DFT results

According to PET-MAD-S 1.6 (machine-learned potential), the (101) surface of Hg2SiTe4 (I-42m) (5.6 Å film) has a surface energy σ of 0.1 J/m^2.